DFT results

Fr<sub>2</sub>MnS<sub>2</sub> in Ibam, orthorhombic; r²SCAN with spin–orbit coupling; orbital moments (spins along b, Mn): 0.005 μB; orbital moments (spins along a, Mn): 0.005 μB
NiIr5 in Cmmm; r²SCAN with spin–orbit coupling; orbital moments (spins along b, Ni): 0.013 μB; orbital moments (spins along a, Ni): 0.006 μB
ScMnPd2 in P4/mmm; r²SCAN with spin–orbit coupling; orbital moments (spins along c, Mn): 0.011 μB; orbital moments (spins along a, Mn): 0.012 μB
Cu<sub>2</sub>FeAl in P4/mmm, tetragonal; r²SCAN with spin–orbit coupling; orbital moments (spins along c, Fe): 0.041 μB; orbital moments (spins along c, Al): -0.005 μB; orbital moments (spins along a, Fe): 0.045 μB; orbital moments (spins along a, Al): -0.001 μB
V<sub>4</sub>FeGe<sub>3</sub> in I4/mcm, tetragonal; r²SCAN with spin–orbit coupling; orbital moments (spins along c, Fe): 0.066 μB; orbital moments (spins along a, Fe): 0.056 μB
MgMn<sub>2</sub>Pt<sub>9</sub> in P4/mmm, tetragonal; r²SCAN with spin–orbit coupling; orbital moments (spins along c, Mn): 0.022 μB; orbital moments (spins along a, Mn): 0.023 μB
MnCo<sub>4</sub> in I4/m, tetragonal; r²SCAN with spin–orbit coupling; orbital moments (spins along c, Mn): 0.016 μB; orbital moments (spins along a, Mn): 0.018 μB
TiNiRhSn in I-4m2, tetragonal; r²SCAN with spin–orbit coupling; orbital moments (spins along c, Rh): 0.017 μB; orbital moments (spins along c, Sn): 0.003 μB; orbital moments (spins along a, Rh): 0.009 μB; orbital moments (spins along a, Sn): -0.001 μB
Hf4VIr3 in I4/mmm; r²SCAN with spin–orbit coupling; orbital moments (spins along c, Hf): -0.016 μB; orbital moments (spins along c, V): -0.054 μB; orbital moments (spins along a, Hf): -0.012 μB; orbital moments (spins along a, V): -0.036 μB
Ni<sub>2</sub>RhB in Cmcm, orthorhombic; r²SCAN with spin–orbit coupling; orbital moments (spins along c, Rh): 0.014 μB; orbital moments (spins along a, Ni): 0.013 μB; orbital moments (spins along a, Rh): 0.013 μB
Zr<sub>3</sub>Fe<sub>8</sub>Sn in R3m, rhombohedral; r²SCAN with spin–orbit coupling; orbital moments (spins along a, Sn): 0.007 μB
Fe<sub>2</sub>Pd<sub>3</sub> in Cmcm, orthorhombic; r²SCAN with spin–orbit coupling; orbital moments (spins along a, Fe): 0.062 μB; orbital moments (spins along b, Fe): 0.055 μB
MgMn<sub>2</sub>Ga<sub>2</sub> in P4/mbm, tetragonal; r²SCAN with spin–orbit coupling; orbital moments (spins along c, Mn): 0.015 μB; orbital moments (spins along a, Mn): 0.017 μB
HfMn<sub>2</sub>SiC in Cmcm, orthorhombic; r²SCAN with spin–orbit coupling; orbital moments (spins along c, Hf): 0.011 μB; orbital moments (spins along c, Mn): 0.023 μB; orbital moments (spins along a, Mn): 0.024 μB
IrPdPt<sub>2</sub> in P4/mmm, tetragonal; r²SCAN with spin–orbit coupling; orbital moments (spins along c, Ir): 0.078 μB; orbital moments (spins along c, Pd): 0.028 μB; orbital moments (spins along c, Pt): 0.034 μB; orbital moments (spins along [110], Ir): 0.049 μB; orbital moments (spins along [110], Pd): -0.001 μB; orbital moments (spins along [110], Pt): 0.045 μB
HgMnBr<sub>4</sub> in R-3m, rhombohedral; r²SCAN with spin–orbit coupling; orbital moments (spins along c, Mn): 0.012 μB; orbital moments (spins along a, Mn): 0.012 μB